Simulation summary

hafnium(IV) sulfide, two-dimensional (2D) nanosheet, two layers, parallel, S over Hf; HSE06@PBE; calculated smallest direct gap 3.059 eV
ZrSSe, sheet, two layers, turned 180°, Se over Zr; HSE; calculated smallest direct gap 1.986 eV
molybdenum(IV) telluride, two-dimensional (2D) nanosheet; GGA-PBEsol; calculated smallest direct gap 1.136 eV
Bi2SeTe2, sheet, two layers, parallel, Te over Bi; HSE; calculated smallest direct gap 1.036 eV
Ga2SeS, sheet; HSEsol; calculated smallest direct gap 3.229 eV
InTe, sheet, two layers, parallel, Te over Te; HSE; calculated smallest direct gap 1.927 eV
BrGeI, two-dimensional (2D) nanosheet; HSE; calculated smallest direct gap 3.563 eV
SnS2, sheet, two layers, parallel, S over Sn; LDA; calculated smallest direct gap 1.376 eV
platinum disulphide, two-dimensional (2D) nanosheet, two layers, parallel, S over Pt; r²SCAN; calculated smallest direct gap 1.642 eV
cadmium diiodide, two-dimensional (2D) nanosheet; r²SCAN; calculated smallest direct gap 3.110 eV
TiSe2, sheet, two layers, turned 180°, Se over Se; HSE; calculated smallest direct gap 1.670 eV
Zn2PBr, sheet, two layers, turned 180°, Br over P; r²SCAN; calculated smallest direct gap 0.479 eV
gallium monotelluride, two-dimensional (2D) nanosheet, two layers, turned 180°, Te over Ga; HSEsol; calculated smallest direct gap 1.933 eV
BP, sheet, two layers, turned 180°, B over a hollow; rev-vdW-DF2; calculated smallest direct gap 0.454 eV
stannic selenide, two-dimensional (2D) nanosheet, two layers, parallel, Se over Sn; HSE06@PBE; calculated smallest direct gap 1.384 eV
germanium(II) selenide, two-dimensional (2D) nanosheet; PBE+SOC; calculated smallest direct gap 2.584 eV
GaInS2, two-dimensional (2D) nanosheet; HSE; calculated smallest direct gap 3.072 eV
Bi2Se2Te, sheet, two layers, turned 180°, Se over Bi; LAK; calculated smallest direct gap 1.294 eV
GaInSSe, two-dimensional (2D) nanosheet, two layers, parallel, S over Se; LDA; calculated smallest direct gap 1.240 eV
GaSe, sheet, two layers, turned 180°, Se over a hollow; HSE; calculated smallest direct gap 2.483 eV
InGaSeTe, sheet, two layers, parallel, Se over Te; rev-vdW-DF2 (remark: doubtful: the gap is so narrow that the bands may be crossed or inverted); calculated smallest direct gap 0.043 eV
GaInSe2, two-dimensional (2D) nanosheet, two layers, turned 180°, Se over a hollow; LDA; calculated smallest direct gap 1.052 eV
dibismuth tritelluride, two-dimensional (2D) nanosheet; HSE; calculated smallest direct gap 1.803 eV
antimony(III) selenide, two-dimensional (2D) nanosheet; revPBE+D3(BJ); calculated smallest direct gap 0.912 eV